Relaxed structures from a DFT study of Ge on P's site at the B core of the 30° Shockley partial in BP (F-43m)

They can include metastable forms and reference structures, such as a clean host or a free molecule. Learned potentials proposed many of the starting structures, and made any amorphous part.

The defect in the perfect supercell (B288GeP287, net moment 1 μB), relaxed in r2SCAN:
576
Lattice="16.6672 -15.714 0 16.6672 15.714 0 0 0 12.8304" pbc="T T T"
P 16.667 -13.75 0
B 18.518 -13.095 0
P 12.963 -11.131 -0.001
P 18.518 -11.131 0
B 14.815 -10.476 0
B 20.369 -10.477 0.001
P 9.26 -8.512 -0.001
P 14.815 -8.511 0
P 20.37 -8.512 0.001
B 11.111 -7.858 0
B 16.666 -7.857 0
B 22.22 -7.858 0.001
P 11.112 -5.892 0
P 16.666 -5.893 0
P 22.213 -5.892 0.006
B 7.409 -5.239 0
B 12.963 -5.239 0
B 18.517 -5.238 0
B 24.056 -5.242 0.006
P 7.408 -3.274 0
P 12.963 -3.273 0
P 18.518 -3.274 0
P 24.073 -3.274 0
B 3.705 -2.619 0
B 9.26 -2.62 0.001
B 14.815 -2.62 0
B 20.37 -2.619 0
B 25.924 -2.61 0.002
P 3.705 -0.655 0
P 9.26 -0.655 0
P 14.816 -0.654 0.001
P 20.371 -0.655 -0.001
P 31.483 -0.655 -0.001
P 25.924 -0.65 0.002
B 0 0 0
B 5.556 0 0.001
B 11.111 -0.001 0.001
B 16.667 0 0
B 22.223 0 -0.001
P 5.556 1.964 0
P 11.112 1.964 0.002
P 16.668 1.965 0
P 22.223 1.964 -0.001
B 7.407 2.618 0.001
B 12.966 2.613 0.005
B 18.519 2.619 0
B 24.074 2.619 -0.001
B 29.63 2.618 -0.001
P 7.407 4.584 0.001
P 12.966 4.577 0.005
P 18.519 4.584 0
P 24.075 4.583 -0.001
B 9.259 5.237 0.002
B 14.816 5.238 0.002
B 20.371 5.238 0
B 25.927 5.237 -0.001
P 9.26 7.204 0
P 20.372 7.202 0
B 11.11 7.857 -0.001
B 16.668 7.857 0.001
B 22.223 7.857 0
P 11.101 9.829 0.007
P 16.678 9.822 0.003
P 22.224 9.821 0
B 18.526 10.475 0.004
P 18.521 12.44 0
B 14.816 13.094 -0.001
B 15.741 -13.095 1.604
P 15.741 -11.131 1.604
P 21.296 -11.131 1.604
B 12.037 -10.477 1.603
B 17.592 -10.476 1.604
P 12.037 -8.512 1.603
P 17.592 -8.512 1.604
P 23.148 -8.511 1.604
B 8.334 -7.858 1.603
B 13.889 -7.857 1.604
B 19.443 -7.857 1.605
P 8.335 -5.893 1.603
P 13.888 -5.892 1.604
P 19.44 -5.893 1.606
P 24.999 -5.892 1.604
B 10.186 -5.239 1.604
B 15.739 -5.239 1.604
B 21.288 -5.239 1.607
B 26.855 -5.243 1.615
P 4.631 -3.274 1.604
P 10.186 -3.274 1.604
P 15.741 -3.274 1.604
P 21.295 -3.274 1.604
P 26.852 -3.274 1.602
B 6.483 -2.619 1.604
B 12.037 -2.62 1.604
B 17.592 -2.619 1.604
B 23.147 -2.619 1.604
B 28.705 -2.621 1.602
P 0.926 -0.655 1.603
P 6.482 -0.655 1.604
P 12.038 -0.655 1.605
P 17.593 -0.654 1.604
P 23.148 -0.654 1.603
P 28.705 -0.656 1.602
B 2.778 0 1.604
B 8.334 0 1.605
B 13.89 -0.002 1.606
B 19.445 0 1.604
B 24.999 0.004 1.604
B 30.556 -0.001 1.603
P 2.778 1.964 1.604
P 8.334 1.965 1.604
P 13.891 1.962 1.606
P 19.445 1.964 1.603
P 25 1.967 1.603
P 30.556 1.964 1.603
B 4.629 2.619 1.604
B 10.185 2.619 1.605
B 15.742 2.619 1.605
B 21.297 2.619 1.603
B 26.852 2.618 1.603
P 10.186 4.584 1.605
P 15.742 4.584 1.604
P 21.297 4.583 1.603
P 26.853 4.583 1.603
B 6.481 5.238 1.605
B 12.038 5.237 1.606
B 17.594 5.238 1.605
B 23.149 5.238 1.603
P 12.036 7.204 1.602
P 17.594 7.203 1.604
P 23.149 7.202 1.603
B 8.333 7.856 1.605
B 13.889 7.857 1.604
B 19.446 7.857 1.604
P 13.888 9.823 1.6
P 19.45 9.822 1.605
B 15.743 10.475 1.603
B 21.3 10.476 1.605
P 15.742 12.44 1.603
B 17.594 13.094 1.604
P 16.667 -13.75 3.207
B 18.519 -13.095 3.208
P 12.963 -11.131 3.207
P 18.519 -11.131 3.208
B 14.814 -10.476 3.208
B 20.37 -10.476 3.208
P 9.26 -8.512 3.207
P 14.815 -8.512 3.208
P 20.37 -8.512 3.208
B 11.111 -7.858 3.208
B 16.666 -7.857 3.208
B 22.221 -7.858 3.209
P 11.112 -5.893 3.208
P 16.664 -5.893 3.208
P 22.22 -5.892 3.208
B 7.41 -5.239 3.208
B 12.963 -5.239 3.208
B 18.513 -5.238 3.208
B 24.072 -5.24 3.208
P 7.409 -3.274 3.207
P 12.964 -3.274 3.208
P 18.517 -3.274 3.208
P 24.075 -3.274 3.206
P 29.631 -3.274 3.206
B 3.705 -2.619 3.208
B 9.26 -2.619 3.208
B 14.815 -2.62 3.208
B 20.369 -2.619 3.208
B 25.927 -2.619 3.206
P 3.704 -0.655 3.207
P 9.26 -0.654 3.208
P 14.816 -0.656 3.208
P 20.37 -0.654 3.207
P 25.926 -0.653 3.205
P 31.483 -0.655 3.207
B 0 0 3.207
B 5.556 0 3.208
B 11.112 0 3.208
B 16.667 0 3.208
B 22.221 0.001 3.207
B 27.779 -0.001 3.207
P 5.556 1.964 3.208
P 11.112 1.965 3.208
P 16.668 1.965 3.208
P 22.222 1.965 3.207
P 27.779 1.964 3.206
B 7.407 2.619 3.208
B 12.964 2.619 3.209
B 18.52 2.619 3.208
B 24.073 2.622 3.207
B 29.63 2.618 3.207
P 7.408 4.584 3.208
P 12.964 4.585 3.209
P 18.52 4.583 3.208
P 24.074 4.585 3.206
B 9.26 5.238 3.209
B 14.816 5.239 3.209
B 20.372 5.238 3.207
B 25.927 5.237 3.207
P 9.26 7.203 3.208
P 14.815 7.205 3.208
P 20.372 7.202 3.207
B 11.112 7.857 3.209
B 16.667 7.857 3.208
B 22.224 7.857 3.207
P 11.11 9.823 3.207
P 16.668 9.822 3.207
P 22.227 9.821 3.207
B 12.964 10.475 3.208
B 18.521 10.476 3.207
P 18.52 12.44 3.207
B 14.816 13.094 3.207
B 15.741 -13.095 4.811
P 15.741 -11.131 4.811
P 21.297 -11.13 4.812
B 12.037 -10.476 4.811
B 17.592 -10.476 4.812
P 12.037 -8.511 4.811
P 17.592 -8.512 4.811
P 23.149 -8.511 4.812
B 8.334 -7.858 4.811
B 13.889 -7.857 4.812
B 19.443 -7.857 4.812
P 8.335 -5.893 4.811
P 13.889 -5.892 4.812
P 19.44 -5.892 4.81
P 24.999 -5.891 4.811
B 10.186 -5.239 4.812
B 15.739 -5.238 4.812
B 21.289 -5.239 4.809
B 26.856 -5.241 4.802
P 4.632 -3.273 4.811
P 10.186 -3.273 4.811
P 15.741 -3.274 4.812
P 21.295 -3.274 4.81
P 26.852 -3.273 4.809
B 6.483 -2.619 4.811
B 12.037 -2.619 4.812
B 17.592 -2.619 4.812
B 23.147 -2.619 4.811
B 28.705 -2.62 4.811
P 0.927 -0.655 4.811
P 6.482 -0.654 4.811
P 12.038 -0.654 4.812
P 17.593 -0.654 4.812
P 23.148 -0.654 4.809
P 28.705 -0.655 4.81
B 2.778 0 4.811
B 8.334 0 4.812
B 13.89 -0.002 4.812
B 19.445 0 4.812
B 24.999 0.005 4.808
B 30.556 0 4.811
P 2.778 1.964 4.811
P 8.334 1.965 4.812
P 13.891 1.963 4.811
P 19.445 1.964 4.811
P 25 1.968 4.808
P 30.556 1.964 4.811
B 4.63 2.619 4.812
B 10.186 2.619 4.812
B 15.742 2.619 4.812
B 21.297 2.619 4.811
B 26.852 2.619 4.811
P 10.186 4.585 4.813
P 15.742 4.585 4.812
P 21.297 4.583 4.811
P 26.853 4.583 4.811
B 6.481 5.238 4.812
B 12.038 5.238 4.813
B 17.594 5.238 4.811
B 23.149 5.238 4.811
P 12.036 7.205 4.815
P 17.594 7.203 4.811
P 23.149 7.203 4.811
B 8.333 7.857 4.812
B 13.889 7.858 4.814
B 19.446 7.857 4.811
P 13.889 9.824 4.814
P 19.45 9.822 4.809
B 15.743 10.475 4.812
B 21.3 10.476 4.81
P 15.742 12.44 4.811
B 17.594 13.095 4.811
P 16.667 -13.749 6.415
B 18.519 -13.095 6.415
P 12.963 -11.13 6.415
P 18.519 -11.13 6.415
B 14.815 -10.476 6.415
B 20.37 -10.476 6.416
P 9.26 -8.512 6.415
P 14.815 -8.511 6.415
P 20.371 -8.512 6.415
B 11.111 -7.858 6.415
B 16.666 -7.857 6.416
B 22.221 -7.857 6.416
P 11.112 -5.892 6.415
P 16.666 -5.893 6.416
P 22.214 -5.892 6.41
B 7.409 -5.239 6.415
B 12.963 -5.238 6.416
B 18.517 -5.238 6.416
B 24.058 -5.241 6.411
P 7.408 -3.274 6.415
P 12.964 -3.273 6.415
P 18.519 -3.274 6.415
P 24.073 -3.273 6.412
P 29.631 -3.274 6.415
B 3.706 -2.619 6.414
B 9.26 -2.62 6.415
B 14.815 -2.619 6.416
B 20.37 -2.619 6.415
B 25.924 -2.606 6.41
P 3.705 -0.654 6.415
P 9.26 -0.654 6.415
P 14.816 -0.654 6.415
P 20.371 -0.655 6.415
P 31.483 -0.655 6.414
P 25.924 -0.648 6.408
B 0 0 6.415
B 5.556 0 6.415
B 11.111 -0.001 6.416
B 16.667 0 6.416
B 22.223 0 6.415
B 27.778 -0.001 6.414
P 5.556 1.965 6.415
P 11.112 1.965 6.415
P 16.668 1.965 6.415
P 22.223 1.964 6.414
P 27.779 1.964 6.414
B 7.407 2.619 6.416
B 12.965 2.615 6.414
B 18.519 2.619 6.415
B 24.075 2.619 6.415
B 29.63 2.619 6.415
P 7.408 4.584 6.416
P 12.966 4.579 6.413
P 18.52 4.584 6.415
P 24.075 4.584 6.415
B 9.259 5.239 6.416
B 14.816 5.239 6.416
B 20.372 5.238 6.415
B 25.927 5.237 6.415
P 9.26 7.205 6.417
P 14.814 7.206 6.418
P 20.372 7.203 6.415
B 11.11 7.86 6.421
B 16.669 7.858 6.415
B 22.224 7.857 6.415
P 11.101 9.832 6.406
P 16.678 9.823 6.411
P 22.225 9.821 6.415
B 12.961 10.475 6.42
B 18.527 10.476 6.411
P 18.522 12.441 6.414
B 14.816 13.094 6.415
B 15.741 -13.095 8.019
P 15.741 -11.13 8.019
P 21.297 -11.13 8.019
B 12.037 -10.477 8.019
B 17.593 -10.476 8.019
P 12.037 -8.512 8.019
P 17.593 -8.511 8.019
P 23.152 -8.509 8.02
B 8.334 -7.858 8.019
B 13.889 -7.858 8.019
B 19.445 -7.857 8.02
P 8.334 -5.892 8.019
P 13.889 -5.892 8.019
P 19.444 -5.892 8.02
P 24.996 -5.883 8.003
B 10.186 -5.239 8.019
B 15.74 -5.238 8.02
B 21.295 -5.239 8.019
B 26.812 -5.215 7.953
P 4.631 -3.274 8.018
P 10.186 -3.273 8.019
P 15.741 -3.273 8.019
P 21.297 -3.274 8.018
P 26.845 -3.272 8.002
B 6.482 -2.62 8.019
B 12.037 -2.619 8.02
B 17.593 -2.619 8.02
B 23.149 -2.62 8.019
B 28.704 -2.626 8.02
P 0.928 -0.653 8.018
P 6.482 -0.655 8.019
P 12.038 -0.653 8.019
P 17.593 -0.654 8.019
P 23.149 -0.655 8.018
P 28.705 -0.659 8.018
B 2.779 0.001 8.019
B 8.334 -0.001 8.019
B 13.89 -0.001 8.02
B 19.445 0 8.019
B 25.001 -0.001 8.018
B 30.557 -0.001 8.018
P 2.778 1.965 8.019
P 8.333 1.965 8.02
P 13.89 1.965 8.019
P 19.445 1.964 8.019
P 25.001 1.964 8.018
P 30.557 1.964 8.018
B 4.63 2.619 8.019
B 10.185 2.618 8.02
B 15.742 2.62 8.02
B 21.297 2.619 8.019
B 26.853 2.617 8.018
P 10.185 4.585 8.02
P 15.742 4.585 8.019
P 21.297 4.583 8.018
P 26.853 4.583 8.018
B 6.481 5.238 8.02
B 12.042 5.229 8.012
B 17.594 5.238 8.019
B 23.149 5.238 8.019
P 12.036 7.196 8.024
P 17.594 7.203 8.019
P 23.149 7.203 8.018
B 8.336 7.859 8.021
B 13.888 7.86 8.023
B 19.446 7.857 8.019
P 13.908 9.832 8.022
P 19.448 9.822 8.018
B 15.756 10.474 8.008
B 21.299 10.476 8.019
P 15.745 12.442 8.018
B 17.596 13.096 8.018
P 16.67 -13.747 9.622
B 18.52 -13.093 9.623
P 12.963 -11.131 9.622
P 18.52 -11.129 9.623
B 14.815 -10.477 9.623
B 20.371 -10.475 9.623
P 9.26 -8.512 9.622
P 14.815 -8.512 9.623
P 20.372 -8.511 9.623
B 11.111 -7.858 9.623
B 16.666 -7.857 9.623
B 22.224 -7.857 9.624
P 11.112 -5.892 9.623
P 16.666 -5.893 9.623
P 22.226 -5.892 9.623
B 7.408 -5.239 9.623
B 12.963 -5.239 9.623
B 18.517 -5.239 9.623
B 24.078 -5.24 9.623
P 7.408 -3.273 9.623
P 12.964 -3.273 9.623
P 18.519 -3.274 9.623
P 24.076 -3.276 9.621
P 29.649 -3.273 9.62
B 3.704 -2.62 9.623
B 9.26 -2.62 9.623
B 14.815 -2.619 9.623
B 20.371 -2.62 9.623
B 25.929 -2.627 9.621
P 3.704 -0.655 9.623
P 9.26 -0.654 9.623
P 14.816 -0.654 9.623
P 20.371 -0.655 9.622
P 25.927 -0.659 9.621
P 31.489 -0.648 9.621
B 0.004 0.005 9.622
B 5.555 -0.002 9.623
B 11.111 0 9.624
B 16.668 0 9.623
B 22.223 -0.001 9.622
B 27.779 -0.005 9.622
P 5.554 1.962 9.623
P 11.112 1.967 9.623
P 16.668 1.965 9.623
P 22.223 1.964 9.622
P 27.779 1.962 9.622
B 7.403 2.613 9.624
B 12.964 2.618 9.624
B 18.519 2.619 9.623
B 24.075 2.619 9.622
B 29.63 2.617 9.622
P 7.403 4.577 9.624
P 12.964 4.585 9.624
P 18.519 4.584 9.623
P 24.075 4.583 9.622
B 9.247 5.226 9.625
B 14.816 5.239 9.624
B 20.371 5.238 9.623
B 25.927 5.237 9.622
P 9.263 7.191 9.624
P 14.815 7.205 9.623
P 20.372 7.203 9.622
B 11.109 7.766 9.629
B 16.668 7.857 9.623
B 22.223 7.857 9.623
Ge 11.114 9.831 9.618
P 16.671 9.823 9.622
P 22.224 9.822 9.622
B 13.043 10.498 9.623
B 18.522 10.475 9.623
P 18.52 12.44 9.622
B 14.822 13.107 9.622
B 15.741 -13.095 11.226
P 15.741 -11.13 11.226
P 21.296 -11.13 11.227
B 12.037 -10.477 11.226
B 17.593 -10.476 11.227
P 12.037 -8.512 11.226
P 17.593 -8.511 11.227
P 23.151 -8.51 11.227
B 8.334 -7.858 11.226
B 13.889 -7.858 11.227
B 19.444 -7.857 11.227
P 8.334 -5.892 11.226
P 13.889 -5.892 11.226
P 19.444 -5.892 11.226
P 24.995 -5.885 11.241
B 10.185 -5.239 11.227
B 15.74 -5.239 11.227
B 21.295 -5.239 11.227
P 4.63 -3.274 11.226
P 10.186 -3.273 11.227
P 15.741 -3.273 11.227
P 21.297 -3.274 11.226
P 26.847 -3.276 11.235
B 6.482 -2.62 11.227
B 12.037 -2.62 11.227
B 17.593 -2.619 11.227
B 23.148 -2.62 11.226
B 28.704 -2.628 11.223
P 0.927 -0.654 11.226
P 6.482 -0.655 11.227
P 12.038 -0.654 11.227
P 17.593 -0.654 11.227
P 23.149 -0.656 11.225
P 28.705 -0.66 11.224
B 2.778 0 11.227
B 8.333 -0.001 11.228
B 13.89 -0.001 11.227
B 19.445 0 11.226
B 25.001 -0.002 11.225
B 30.557 -0.001 11.225
P 2.778 1.965 11.227
P 8.333 1.964 11.227
P 13.89 1.965 11.228
P 19.445 1.964 11.226
P 25.001 1.964 11.225
P 30.557 1.964 11.226
B 4.629 2.619 11.227
B 10.185 2.617 11.229
B 15.742 2.619 11.227
B 21.297 2.619 11.226
B 26.853 2.617 11.226
P 10.185 4.584 11.228
P 15.741 4.585 11.227
P 21.297 4.583 11.226
P 26.853 4.583 11.226
B 6.48 5.237 11.228
B 12.043 5.225 11.239
B 17.594 5.238 11.227
B 23.149 5.238 11.226
P 12.036 7.19 11.224
P 17.593 7.203 11.226
P 23.149 7.202 11.226
B 8.335 7.857 11.228
B 13.888 7.859 11.225
B 19.446 7.857 11.227
P 13.906 9.831 11.222
P 19.447 9.822 11.227
B 15.755 10.473 11.238
B 21.299 10.475 11.227
P 15.744 12.441 11.226
B 17.595 13.095 11.227
B 26.81 -5.22 11.297
P 29.631 -3.275 12.828
B 27.779 -0.002 12.829
P 27.779 1.963 12.829
P 14.814 7.205 12.828
B 12.961 10.474 12.826
